Simulation summary

Formula  System  Theory  Remark  log10 of the net turnover frequency in s⁻¹ at 150 °C, neglecting competing reactions  log10 of the net turnover frequency in s⁻¹ at 250 °C, neglecting competing reactions  log10 of the net turnover frequency in s⁻¹ at 350 °C, neglecting competing reactions  log10 of the net turnover frequency in s⁻¹ at 450 °C, neglecting competing reactions
a-Si3N4 with 4.3 NH2/nm² and 4.3 NH/nm²  reaction NH2* + PhCOOH → C7H5O2* + NH3 (PhCOOH = benzoic acid), 1.16 nm² slab cell, gas phase at 10 Pa  transition-state theory on optB88-vdW//r2SCAN+rVV10  r2SCAN+rVV10 missed its lab check on sticking probabilities; its edge-sharing tetrahedra may be unusually reactive; one patch of a glass that a learned potential made; the slab has a lower form  1.8  1.7  1.2  0.9